{"formula": "polar orthorhombic (Pca21) Hf0.5Zr0.5O2 with Sc on 9.38% of the cation sites and P on 9.38% of the cation sites", "case": "zero stress, one Hf13Zr13Sc3P3O64 special quasirandom structure (SQS)", "xc": "HSE06 hybrid DFT", "remark": "not checked against measurements", "bulk modulus (Voigt–Reuss–Hill average) [GPa]": 171, "G_H [GPa]": 69}
{"formula": "C-doped Pca2₁ HfO2 with C substituting on 1.56% of the anion sublattice and compensating O vacancies on 1.56% of O sites", "case": "unstrained Hf32CO62 supercell", "xc": "HSE06 hybrid DFT", "remark": "not checked against measurements", "bulk modulus (Voigt–Reuss–Hill average) [GPa]": 221, "G_H [GPa]": 111}
{"formula": "Pca2₁ ZrO2 with 6.25% Ho on cation sites, compensated by vacancies on 1.56% of O sites", "case": "zero stress, one Zr30Ho2O63 special quasirandom structure (SQS)", "xc": "DFT-LDA", "remark": "not checked against measurements", "bulk modulus (Voigt–Reuss–Hill average) [GPa]": 220, "G_H [GPa]": 100}
{"formula": "La,Sc-codoped polar orthorhombic (Pca2_1) ZrO2 with La on 3.12% and Sc on 3.12% of the cation sites and compensating vacancies on 1.56% of the O sites", "case": "zero stress, one Zr30LaScO63 special quasirandom structure (SQS)", "xc": "HSE06 hybrid DFT", "remark": "not checked against measurements", "bulk modulus (Voigt–Reuss–Hill average) [GPa]": 198, "G_H [GPa]": 101}
{"formula": "HfO2 in the tetragonal P42/nmc phase with 3.12% anion-site C substitution and compensating vacancies on 3.12% of the O sites", "case": "unstrained Hf32C2O60 supercell", "xc": "r2SCAN+rVV10", "remark": "not checked against measurements; the tetragonal cell is distorted, and is tetragonal only on average", "bulk modulus (Voigt–Reuss–Hill average) [GPa]": 224, "G_H [GPa]": 76}
{"formula": "Ge/Ce co-substituted ZrO2 (monoclinic, P21/c) with cation fractions of 3.12% and 3.12%, respectively", "case": "zero stress, one Zr30GeCeO64 special quasirandom structure (SQS)", "xc": "r2SCAN+rVV10", "remark": "not checked against measurements", "bulk modulus (Voigt–Reuss–Hill average) [GPa]": 203, "G_H [GPa]": 80}
{"formula": "polar orthorhombic (Pca21) ZrO2 with Al on 6.25% of the cation sites and H on 3.12% of the anion sites", "case": "stress-free, one quasi-random Zr30Al2O62H2 cell", "xc": "GGA-PBEsol", "remark": "not checked against measurements", "bulk modulus (Voigt–Reuss–Hill average) [GPa]": 195, "G_H [GPa]": 94}
{"formula": "Sr-doped, O-deficient Pca2_1 ZrO2 with Sr on 3.12% of cation sites and O vacancies on 1.56% (charge-compensating) plus 3.12% (uncompensated) of the O sites", "case": "zero stress, one Zr31SrO61 special quasirandom structure (SQS)", "xc": "HSE06 hybrid DFT", "remark": "not checked against measurements", "bulk modulus (Voigt–Reuss–Hill average) [GPa]": 195, "G_H [GPa]": 96}
{"formula": "N,H-codoped monoclinic ZrO2 (P21/c) with N on 1.56% and H on 1.56% of anion sites", "case": "unstrained Zr32O62NH supercell", "xc": "r2SCAN+rVV10", "remark": "not checked against measurements", "bulk modulus (Voigt–Reuss–Hill average) [GPa]": 182, "G_H [GPa]": 93}
{"formula": "cation–anion codoped Pca2₁ HfO2 (Al on 6.25% of cation sites, H on 3.12% of anion sites)", "case": "zero stress, one Hf30Al2O62H2 special quasirandom structure (SQS)", "xc": "HSE06 hybrid DFT", "remark": "not checked against measurements", "bulk modulus (Voigt–Reuss–Hill average) [GPa]": 205, "G_H [GPa]": 107}
{"formula": "t-phase ZrO2 (P42/nmc) doped with 3.12% V (cation-site basis) and 1.56% N (anion-site basis)", "case": "zero stress, one Zr31VO63N special quasirandom structure (SQS)", "xc": "r2SCAN+rVV10", "remark": "not checked against measurements", "bulk modulus (Voigt–Reuss–Hill average) [GPa]": 191, "G_H [GPa]": 68}
{"formula": "polar orthorhombic (Pca21) Hf0.5Zr0.5O2 with La on 12.5% of the cation sites and Mo on 6.25% of the cation sites", "case": "zero stress, one Hf13Zr13La4Mo2O64 special quasirandom structure (SQS)", "xc": "DFT-LDA", "remark": "not checked against measurements; uncertain, as one strain is very soft", "bulk modulus (Voigt–Reuss–Hill average) [GPa]": 189, "G_H [GPa]": 80}
{"formula": "polar orthorhombic (Pca21) Hf0.5Zr0.5O2 with La on 9.38% of the cation sites and V on 9.38% of the cation sites", "case": "zero stress, one Hf13Zr13La3V3O64 special quasirandom structure (SQS)", "xc": "DFT-LDA", "remark": "not checked against measurements; uncertain, as one strain is very soft", "bulk modulus (Voigt–Reuss–Hill average) [GPa]": 153, "G_H [GPa]": 74}
{"formula": "dual cation-doped m-Hf0.5Zr0.5O2 (P21/c) with La on 12.5% and Ti on 6.25% of cation sites and charge-compensating vacancies on 3.12% of O sites", "case": "zero stress, one Hf13Zr13La4Ti2O62 special quasirandom structure (SQS)", "xc": "r2SCAN+rVV10", "remark": "not checked against measurements", "bulk modulus (Voigt–Reuss–Hill average) [GPa]": 183, "G_H [GPa]": 80}
{"formula": "monoclinic (P21/c) HfO2 with Ga on 9.38% of the cation sites and V on 9.38% of the cation sites", "case": "stress-free, one quasi-random Hf26Ga3V3O64 cell", "xc": "r2SCAN+rVV10", "remark": "not checked against measurements", "bulk modulus (Voigt–Reuss–Hill average) [GPa]": 202, "G_H [GPa]": 85}
{"formula": "monoclinic-phase HfO2 (P21/c) with 3.12% of anion sites occupied by S", "case": "unstrained Hf32O62S2 supercell", "xc": "r2SCAN+rVV10", "remark": "not checked against measurements", "bulk modulus (Voigt–Reuss–Hill average) [GPa]": 188, "G_H [GPa]": 104}
{"formula": "tetragonal polymorph of ZrO2 (P42/nmc) with 6.25% of its cation sites taken by Mg and 12.5% by Ta", "case": "zero stress, one Zr26Ta4Mg2O64 special quasirandom structure (SQS)", "xc": "r2SCAN+rVV10", "remark": "not checked against measurements", "bulk modulus (Voigt–Reuss–Hill average) [GPa]": 189, "G_H [GPa]": 67}
{"formula": "polar orthorhombic (Pca21) Hf0.5Zr0.5O2 with Ba on 6.25% of the cation sites and Nb on 12.5% of the cation sites", "case": "zero stress, one Hf13Zr13Nb4Ba2O64 special quasirandom structure (SQS)", "xc": "HSE06 hybrid DFT", "remark": "not checked against measurements", "bulk modulus (Voigt–Reuss–Hill average) [GPa]": 138, "G_H [GPa]": 87}
{"formula": "polar orthorhombic (Pca21) Hf0.75Zr0.25O2 with Ge on 6.25% of the cation sites", "case": "stress-free, one quasi-random Hf23Zr7Ge2O64 cell", "xc": "HSE06 hybrid DFT", "remark": "not checked against measurements; uncertain, as one strain is very soft", "bulk modulus (Voigt–Reuss–Hill average) [GPa]": 175, "G_H [GPa]": 91}
{"formula": "tetragonal (P42/nmc) HfO2 with Y on 12.5% of the cation sites and compensating vacancies on 3.12% of the O sites, with the dopants filling adjacent cation planes in turn, normal to the polar phase's b axis", "case": "stress-free, Hf28Y4O62 cell", "xc": "r2SCAN+rVV10", "remark": "not checked against measurements; the tetragonal cell is distorted, and is tetragonal only on average", "bulk modulus (Voigt–Reuss–Hill average) [GPa]": 219, "G_H [GPa]": 87}
{"formula": "Pca2₁ ZrO2 with 12.5% Tb on cation sites, compensated by vacancies on 3.12% of O sites", "case": "zero stress, one Zr28Tb4O62 special quasirandom structure (SQS)", "xc": "GGA-PBEsol", "remark": "not checked against measurements; a more distorted form of the stress-free polar phase is lower", "bulk modulus (Voigt–Reuss–Hill average) [GPa]": 201, "G_H [GPa]": 85}
{"formula": "polar orthorhombic (Pca21) HfO2 with Mg on 6.25% of the cation sites and Mo on 6.25% of the cation sites", "case": "stress-free, one quasi-random Hf28Mg2Mo2O64 cell", "xc": "r2SCAN+rVV10", "remark": "not checked against measurements", "bulk modulus (Voigt–Reuss–Hill average) [GPa]": 201, "G_H [GPa]": 109}
{"formula": "Pca2₁ HfO2 with 6.25% Ho on cation sites, compensated by vacancies on 1.56% of O sites", "case": "zero stress, one Hf30Ho2O63 special quasirandom structure (SQS)", "xc": "GGA-PBEsol", "remark": "not checked against measurements", "bulk modulus (Voigt–Reuss–Hill average) [GPa]": 213, "G_H [GPa]": 104}